Compound  Case  Functional  Remark  Result
Al₀.₆₇Sc₀.₃₃N:B (16.7 cat%), layered hexagonal structure with the layers fixed flat  wz (0001) in-plane lattice, ε_∥ = -3%, 1 SQS, Al₂₄Sc₁₆B₈N₄₈  r²SCAN+rVV10  -  Q_Bader(Al), mean 2.49 e; Q_Bader(Sc), mean 1.87 e; Q_Bader(B), mean 2.25 e; Q_Bader(N), mean -2.25 e
layered hexagonal Al₀.₇₅Sc₀.₂₅N (layers constrained to be planar) doped with 12.5% Ca on the cation sublattice and charge-compensated by 4.17% vacancies on the N sublattice  stress-free, Al₃₀Sc₁₂Ca₆N₄₆ SQS supercell, one configuration  r²SCAN+rVV10  an electronic state is unsure  Q_Bader(Al), mean 2.49 e; Q_Bader(Ca), mean 1.40 e; Q_Bader(Sc), mean 1.87 e; Q_Bader(N), mean -2.29 e
wurtzite AlN with Zn on 25% of the cation sites and Ti on 25% of the cation sites  stress-free, one quasi-random Al24Zn12Ti12N48 cell  r²SCAN+rVV10  -  Q_Bader(Al), mean 2.50 e; Q_Bader(Zn), mean 1.12 e; Q_Bader(Ti), mean 2.03 e; Q_Bader(N), mean -2.04 e
wz-AlN with a cation-site Gd concentration of 8.33%  (0001) film, ε_xx = ε_yy = -1%, single SQS cell (Al₄₄Gd₄N₄₈)  r²SCAN+rVV10  -  Q_Bader(Al), mean 2.50 e; Q_Bader(Gd), mean 1.86 e; Q_Bader(N), mean -2.44 e
layered hexagonal (held flat) Al0.75Sc0.25N with Zn on 8.33% of the cation sites and Si on 8.33% of the cation sites  stress-free, one quasi-random Al28Sc12Si4Zn4N48 cell  r²SCAN+rVV10  -  Q_Bader(Al), mean 2.51 e; Q_Bader(Si), mean 3.13 e; Q_Bader(Sc), mean 1.88 e; Q_Bader(Zn), mean 1.13 e; Q_Bader(N), mean -2.29 e
(Mg, Ta)-codoped w-AlN with Mg on 16.7% and Ta on 8.33% of cation sites  (0001) film, ε_xx = ε_yy = +1%, single SQS cell (Al₃₆Mg₈Ta₄N₄₈)  r²SCAN+rVV10  -  Q_Bader(Al), mean 2.50 e; Q_Bader(Mg), mean 1.70 e; Q_Bader(Ta), mean 2.51 e; Q_Bader(N), mean -2.36 e
(Zn, Zr)-codoped w-AlN with Zn on 8.33% and Zr on 8.33% of cation sites  (0001) film, ε_xx = ε_yy = +2%, single SQS cell (Al₄₀Zn₄Zr₄N₄₈)  r²SCAN+rVV10  -  Q_Bader(Al), mean 2.50 e; Q_Bader(Zn), mean 1.09 e; Q_Bader(Zr), mean 2.31 e; Q_Bader(N), mean -2.36 e
wurtzite AlN with Er on 16.7% of the cation sites  stress-free, one quasi-random Al40Er8N48 cell  r²SCAN+rVV10  -  Q_Bader(Al), mean 2.49 e; Q_Bader(Er), mean 1.90 e; Q_Bader(N), mean -2.39 e
layered hexagonal Al₀.₇₅Sc₀.₂₅N (layers constrained to be planar) doped with 18.8% Ca on the cation sublattice and charge-compensated by 6.25% vacancies on the N sublattice  stress-free, Al₂₇Sc₁₂Ca₉N₄₅ SQS supercell, one configuration  r²SCAN+rVV10  -  Q_Bader(Al), mean 2.48 e; Q_Bader(Ca), mean 1.42 e; Q_Bader(Sc), mean 1.88 e; Q_Bader(N), mean -2.27 e
tetragonal (P42/nmc) HfO2 with Al on 6.25% of the cation sites and Nb on 6.25% of the cation sites  clamped to the polar phase's (001) plane at 0% biaxial strain, in its own lowest orientation, one quasi-random Hf28Al2Nb2O64 cell  r²SCAN+rVV10  the tetragonal cell is distorted, and is tetragonal only on average  Q_Bader(Al), mean 2.59 e; Q_Bader(Hf), mean 2.73 e; Q_Bader(Nb), mean 2.88 e; Q_Bader(O), mean -1.36 e
nonpolar orthorhombic Pbcn polymorph of HfO₂ in which Al occupies 3.12% of the metal positions and F occupies 1.56% of the anion positions  stress-free, Hf₃₁AlO₆₃F SQS supercell, one configuration  r²SCAN+rVV10  -  Q_Bader(Al), mean 2.61 e; Q_Bader(Hf), mean 2.74 e; Q_Bader(O), mean -1.38 e; Q_Bader(F), mean -0.85 e
Al₀.₇₅Sc₀.₂₅N:Gd (12.5 cat%), layered hexagonal structure with the layers fixed flat  stress-free, Al₃₀Sc₁₂Gd₆N₄₈ SQS supercell, one configuration  r²SCAN+rVV10  -  Q_Bader(Al), mean 2.50 e; Q_Bader(Gd), mean 1.85 e; Q_Bader(Sc), mean 1.88 e; Q_Bader(N), mean -2.26 e
wz-AlN with a cation-site Lu concentration of 33.3%  (0001) film, ε_xx = ε_yy = -1%, single SQS cell (Al₃₂Lu₁₆N₄₈)  r²SCAN+rVV10  -  Q_Bader(Al), mean 2.49 e; Q_Bader(Lu), mean 1.91 e; Q_Bader(N), mean -2.30 e
wurtzite AlN with B on 12.5% of the cation sites and La on 12.5% of the cation sites  stress-free, one quasi-random Al36B6La6N48 cell  r²SCAN+rVV10  -  Q_Bader(Al), mean 2.49 e; Q_Bader(La), mean 1.83 e; Q_Bader(B), mean 2.26 e; Q_Bader(N), mean -2.38 e
antipolar orthorhombic HfO₂ (space group Pbca) in which aluminum and yttrium substitute for 6.25% and 6.25% of the cations, respectively, and 3.12% of the oxygen sites are left empty to compensate  stress-free, Hf₂₈Al₂Y₂O₆₂ SQS supercell, one configuration  r²SCAN+rVV10  -  Q_Bader(Al), mean 2.60 e; Q_Bader(Hf), mean 2.72 e; Q_Bader(Y), mean 2.25 e; Q_Bader(O), mean -1.39 e
zinc blende Al0.75Sc0.25N with Gd on 8.33% of the cation sites  stress-free, one quasi-random Al32Sc12Gd4N48 cell  r²SCAN+rVV10  -  Q_Bader(Al), mean 2.48 e; Q_Bader(Sc), mean 1.86 e; Q_Bader(Gd), mean 1.84 e; Q_Bader(N), mean -2.27 e
tetragonal polymorph of ZrO₂ (P42/nmc) with 6.25% of its cation sites taken by Al and 6.25% by Ta  in-plane lattice fixed to the polar phase's (001) plane at -2% biaxial strain, most stable orientation of this phase, one Zr₂₈Al₂Ta₂O₆₄ special quasirandom structure  r²SCAN+rVV10  the tetragonal cell is distorted, and is tetragonal only on average  Q_Bader(Al), mean 2.59 e; Q_Bader(Zr), mean 2.69 e; Q_Bader(Ta), mean 3.04 e; Q_Bader(O), mean -1.35 e
(Ca, Hf)-codoped w-AlN with Ca on 8.33% and Hf on 8.33% of cation sites  (0001) film, ε_xx = ε_yy = +1%, single SQS cell (Al₄₀Ca₄Hf₄N₄₈)  r²SCAN+rVV10  -  Q_Bader(Al), mean 2.49 e; Q_Bader(Ca), mean 1.44 e; Q_Bader(Hf), mean 2.34 e; Q_Bader(N), mean -2.39 e
tetragonal (P42/nmc) HfO2 with Al on 12.5% of the cation sites and compensating vacancies on 3.12% of the O sites, with the dopants filling adjacent cation planes in turn, normal to the polar phase's b axis  stress-free, Hf28Al4O62 cell  r²SCAN+rVV10  -  Q_Bader(Al), mean 2.59 e; Q_Bader(Hf), mean 2.73 e; Q_Bader(O), mean -1.40 e
AlN:Sc (41.7 cat%), layered hexagonal structure with the layers fixed flat  wz (0001) in-plane lattice, ε_∥ = -2%, 1 SQS, Al₂₈Sc₂₀N₄₈  r²SCAN+rVV10  -  Q_Bader(Al), mean 2.51 e; Q_Bader(Sc), mean 1.84 e; Q_Bader(N), mean -2.23 e
(Ga, Y)-codoped w-AlN with Ga on 8.33% and Y on 8.33% of cation sites  stress-free, Al₄₀Ga₄Y₄N₄₈ SQS supercell, one configuration  r²SCAN+rVV10  -  Q_Bader(Al), mean 2.50 e; Q_Bader(Ga), mean 1.64 e; Q_Bader(Y), mean 1.95 e; Q_Bader(N), mean -2.38 e
wurtzite AlN with Zn on 25% of the cation sites and Ge on 25% of the cation sites  stress-free, one quasi-random Al24Zn12Ge12N48 cell  r²SCAN+rVV10  -  Q_Bader(Al), mean 2.50 e; Q_Bader(Zn), mean 1.12 e; Q_Bader(Ge), mean 2.07 e; Q_Bader(N), mean -2.05 e
wz-Al₀.₆₇Sc₀.₃₃N with a cation-site Ga concentration of 16.7%  (0001) film, ε_xx = ε_yy = +2%, single SQS cell (Al₂₄Sc₁₆Ga₈N₄₈)  r²SCAN+rVV10  -  Q_Bader(Al), mean 2.49 e; Q_Bader(Sc), mean 1.90 e; Q_Bader(Ga), mean 1.63 e; Q_Bader(N), mean -2.15 e
wz-Al₀.₈₃Sc₀.₁₇N with a cation-site In concentration of 16.7%  stress-free, Al₃₂Sc₈In₈N₄₈ SQS supercell, one configuration  r²SCAN+rVV10  -  Q_Bader(Al), mean 2.49 e; Q_Bader(In), mean 1.53 e; Q_Bader(Sc), mean 1.90 e; Q_Bader(N), mean -2.23 e
layered hexagonal phase of Al₀.₆₇Sc₀.₃₃N with silicon on 18.8% of the cation sites and a compensating cation-vacancy concentration of 6.25% of those sites, constrained to stay flat  stress-free, Al₂₀Sc₁₆Si₉N₄₈ SQS supercell, one configuration  r²SCAN+rVV10  -  Q_Bader(Al), mean 2.51 e; Q_Bader(Sc), mean 1.88 e; Q_Bader(Si), mean 3.12 e; Q_Bader(N), mean -2.26 e
graphitic-like hexagonal AlN (planarity enforced) with all-In cation columns along c making up 8.33% of the cation sites  fully relaxed Al₄₄In₄N₄₈ supercell  r²SCAN+rVV10  -  Q_Bader(Al), mean 2.52 e; Q_Bader(In), mean 1.68 e; Q_Bader(N), mean -2.45 e
rock salt AlN with Ga on 66.7% of the cation sites  stress-free, one quasi-random Ga32Al16N48 cell  r²SCAN+rVV10  -  Q_Bader(Al), mean 2.53 e; Q_Bader(Ga), mean 1.78 e; Q_Bader(N), mean -2.03 e
AlN:In (16.7 cat%), layered hexagonal structure with the layers fixed flat  stress-free, Al₄₀In₈N₄₈ SQS supercell, one configuration  r²SCAN+rVV10  -  Q_Bader(Al), mean 2.52 e; Q_Bader(In), mean 1.66 e; Q_Bader(N), mean -2.37 e
NaCl-type Al₀.₇₅Sc₀.₂₅N with Lu substituting 8.33% of the cations  stress-free, Al₃₂Sc₁₂Lu₄N₄₈ SQS supercell, one configuration  r²SCAN+rVV10  -  Q_Bader(Al), mean 2.52 e; Q_Bader(Sc), mean 1.89 e; Q_Bader(Lu), mean 1.93 e; Q_Bader(N), mean -2.31 e
AlN:Dy (16.7 cat%), layered hexagonal structure with the layers fixed flat  stress-free, Al₄₀Dy₈N₄₈ SQS supercell, one configuration  r²SCAN+rVV10  -  Q_Bader(Al), mean 2.51 e; Q_Bader(Dy), mean 1.87 e; Q_Bader(N), mean -2.40 e
AlN:B (4.17 cat%), layered hexagonal structure with the layers fixed flat  stress-free, Al₄₆B₂N₄₈ SQS supercell, one configuration  r²SCAN+rVV10  -  Q_Bader(Al), mean 2.53 e; Q_Bader(B), mean 2.23 e; Q_Bader(N), mean -2.52 e
zinc blende AlN with In on 50% of the cation sites  stress-free, one quasi-random Al24In24N48 cell  r²SCAN+rVV10  -  Q_Bader(Al), mean 2.49 e; Q_Bader(In), mean 1.52 e; Q_Bader(N), mean -2.01 e